DFT results

Calculations on Ba2SrAg (010) [Pnma] (11.1 Å slab) with HSEsol yield a theoretical energy band gap of 0.0 eV.

Calculations on a two-dimensional structure of ordered Zr0.25Ti0.75Te2 [R-3m] (2-layer stack) with LDA yield a cleavage energy of 0.2 J/m2.

Calculations on a film with its surfaces parallel to the (101) planes of Nb5Ga3 (ca. 11 Å thick, outermost niobium exchanged for tantalum) with HSE06 yield a WF of 4.2 eV.

Calculations on Al substituting for Ge in GeHfO3 [R3m] (1 in 7) with DD-RSH-CAM yield a theoretical width of the largest electronic gap close to EF of 3.129 eV, a theoretical occupied-unoccupied gap of 3.129 eV, a net magnetic moment of the simulation cell (spin only) of 1 μ_B and a highest spin magnetic moment among all atomic sites of 0.142 μ_B.

Calculations on Sc2Ag3 [I4/mmm] with LDA yield a DOS within ~0.2 eV of EF of 0.713 states/eV per atom.

Calculations on the point defect Zn_Ag (next to 8 Ag and 4 Au) in AuAg2 [Fddd] (site fraction 1/16) with PET-OMAD-S (machine-learned potential) yield a substitution energy of -0.2 eV.

With HSE03, we obtain for YCuAl [P-62m] a DOS within ~0.4 eV of EF of 0.470 states/eV per atom.

Calculations on the point defect As_Bi^{×} in SrBiAs [Cmcm] (relative to the pure elements, supercell of 30 atoms) with HSE06 (remark: doubtful: it includes the strain energy of another functional's geometry) yield a formation enthalpy of 0.0 eV.

With PBEsol, we obtain for LuMn2Ge2 (100) [I4/mmm] (7.7 Å slab) a magnetization M of 0.8 μB per atom.

With r2SCAN, we obtain for the point defect Zn_Al in SrAl2As2 [R-3m] (site fraction 1/14) an a of 4.058 Å, a cell parameter along the c axis of 25.98 Å, an average nearest-neighbor distance at the 4-coordinate dopant site of 2.536 Å and a volume change per atom of -0.370 %.

Calculations on the point defect V_Ir^{×} in ScIrCoB2 [I-4m2] (relative to the pure elements, supercell of 25 atoms) with MS-B86bl (remark: doubtful: it includes the strain energy of another functional's geometry) yield a formation enthalpy of 3.5 eV.

With r²SCAN+rVV10, we obtain for a two-dimensional structure of cadmium bromide (CdBr2) [R-3m] (2-layer stack) an ionisation energy of 7.6 eV.

Calculations on LiSb3O4Cl2 (110) [Amm2] (7.5 Å slab) with HISS yield a theoretical lowest direct bandgap of 4.155 eV.

With PBEsol, we obtain for the point defect V_Ga^{×} (4-fold site) in KGa3 [F222] (24-atom supercell, K-rich conditions) a formation enthalpy of 1.1 eV.

With HSE06, we obtain for the point defect Pb_As in Cu3AsS4 [P-43m] (site fraction 1/4) (remark: doubtful: it includes the strain energy of another functional's geometry) a substitution energy of 0.0 eV.

Calculations on Ir2NiCu2Al5 (010) [Amm2] (6.3 Å slab) with r²SCAN+rVV10 yield a DOS within ~0.2 eV of EF of 0.289 states/eV per atom.